Ruddlesden-Popper Sr3Cr2O7 (space group I4/mmm) by r2SCAN+U => K$_0$ 150 GPa
Sc$_6$Rh$_5$ intermetallic (space group Immm, #71) by r2SCAN => V/N 17.8 Å3/atom
V3MoO6 (space group R3) by r2SCANh => V/N 10.4 Å3/atom
AlGeSe (space group R$\bar{3}$m, #166) by r2SCAN+D4 => formation energy from the elements -0.58 eV per atom